Simulation summary

At the WC level, Tl3SbTe3 (R3m, no. 160) shows a ΔEf of -0.15 eV/atom.